DFT results

| formula | symmetry | case | method | remark | result |
|---|---|---|---|---|---|
| short-circuited metal-insulator-metal stack (metal: Rh(111), insulator: wurtzite Al0.67Sc0.33N(0001)) | - | 8 cation planes thick, ordered alloy with zigzag chains of the rarer cation, fcc Rh strained to fit the film, abrupt single-domain model, polarized from bottom to top, with one N moved from the film's outermost layer into the electrode at the top interface, one per 83 Å², neutral cell, planes counted from the interface that the polarization points away from | r2SCAN+rVV10 | not checked against measurements | DOS(E_F) of cation plane 7 0.0067 per eV per cation; DOS(E_F) of cation plane 8 0.038 per eV per cation |
| bare Al(111) substrate | - | ordered monolayer of the carboxylic acid C3H6O2 (R-COOH → RCOO* + ½ H2, R = ethyl), grafting density 4.15 molecules/nm², 2 per simulation cell | optB88-vdW on rev-vdW-DF2 geometries | this kind of calculation missed its lab check; such changes were mostly too negative; noisy by about 0.05 eV; a thicker slab binds a little more weakly | Φ_coated − Φ_uncoated -1.58 eV |
| the aqueous cleavage of the P-O bond of PH(O)(OCH2CH3)-OCH2CH3 by acid hydrolysis with H3O⁺ | - | 3 further explicit waters, etchant at 1 mol/L, associative path | PBE0-D3(BJ)/SMD//B3LYP-D4 | this method missed its lab check; the change with temperature is unreliable; probably too high, as the hydronium must stay beside the bond | log₁₀(k_TST/s⁻¹) per bond (80 °C, [etchant] = 1 M) -6.5 |
| a-InGaZnO (In:Ga:Zn = 2:1:3) | - | O atom (bonded to 2 In and 1 Zn at 1.98 to 2.12 Å), quenched sample no. 3, free of defects | LAK on r2SCAN geometries | such values missed their lab check; a learned potential made the glass | oxygen-17 quadrupolar coupling C_Q 4.63 MHz |
| hydroxylated monoclinic HfO2(-111), with 2.3 terminal OH and 2.3 bridging OH per nm² | - | reaction O-H* + SiH2(NEt2)2 → O-SiH2(NEt2)* + HNEt2 (first ligand exchange), 1.31 nm² cell | r2SCAN+rVV10 | this method missed its lab check on barriers; a barrierless path may exist; a higher saddle may lie on the way; a lower path may exist; the reference surface relaxed to a lower form | ΔE‡ (from the adsorbed state) 0.40 eV; E_TS − E(separated reactants) -0.91 eV |
| wurtzite aluminum nitride | #186 | Mg on the Al site paired with C on the N site (Mg_Al–C_N), charge +1, spin 1/2, about C1 symmetry, nucleus: Mg with 3 N at 1.99 to 2.05 Å and 1 C at 2.37 Å, part of the defect, 2.37 Å from the atom with the most spin | DD-PBE0 on HSE06 geometries | this charge is never the stable one; the isotropic part lacks core polarization | A_iso(²⁵Mg) -4.51 MHz; b(²⁵Mg) = (A∥ − a)/2 -1.56 MHz |
| gas-phase ion-pair formation e⁻ + PtMe3(NH2) → PtMe2(NH2)⁺ + CH3⁻ + e⁻ | - | - | PBE0-D3(BJ)//ωB97X-D3(BJ) | not checked against measurements | thermochemical reaction threshold ΔE(0 K) 9.28 eV |
| Ta | P42/mnm | He migration by the interstitial mechanism, in the slowest direction, nearly isotropic | r2SCAN+rVV10 + harmonic transition-state theory on rescaled r2SCAN geometries and vibrations | not checked against measurements | log₁₀[D(100 °C)/(m² s⁻¹)] -13.0; log₁₀[D(400 °C)/(m² s⁻¹)] -10.0; log₁₀[D(800 °C)/(m² s⁻¹)] -8.7; diffusion activation energy Q (from the slope of the Arrhenius plot at 400 °C) 0.46 eV; log10 of the diffusion pre-exponential factor D_0 (m²/s) at 400 °C -6.5 |
| Sn-substituted α-Ga2O3 (R-3c) ([Sn] = 2.6×10²¹ cm⁻³, 6.25% of Ga sites) | - | periodic charge-neutral doping, pristine r2SCAN lattice constants, SOC not included | LAK on r2SCAN geometries | not checked against measurements | free-electron-to-donor ratio n/N_D 1 |
| outward F diffusion at the Ni-terminated (100) surface of δ-Ni2Si | - | b < a < c, F adlayer at 5.7 nm⁻² (3/cell), most weakly held adatom, most stable subsurface site (≤ 2.15 Å) to most stable surface site, coadsorbed atoms left on the surface | RPBE on rescaled rev-vdW-DF2 geometries | not checked against measurements; the saddle leads to a state with another adatom moved; not the effective barrier, as the route passes a lower minimum that would trap the atom | energy of the saddle point relative to the starting site, without zero-point energy 0.18 eV |
| CHCHCHCHCH* → CHCHCHCHC* + H* on Pt(111) | - | - | rev-vdW-DF2 | - | transition-state C–H bond length for the bond being broken 1.50 Å; TS imaginary mode frequency with a frozen slab (absolute value) 779 cm^-1; total net Bader charge of the adsorbed species in the TS geometry -0.12 e; zero-point vibrational energy correction to the forward reaction barrier -0.13 eV |
| α-cristobalite SiO2(101) with 4.9 F per nm² | - | etch step (*O)SiF3 + HF(g) + NH3(g) → *OH + NH3(g) + SiF4(g) (HF breaking the last Si-O back bond, with NH3 as the proton's relay; once the site has reacted with 2 HF), 1.63 nm² cell | HSE06-D3(BJ)//r2SCAN+rVV10 | r2SCAN+rVV10 missed its lab check on barriers; a barrierless path may exist; a higher saddle may lie on the way; the saddle covers only a later part of the step; the saddle covers only part of the step | reverse barrier from the adsorbed products 0.09 eV |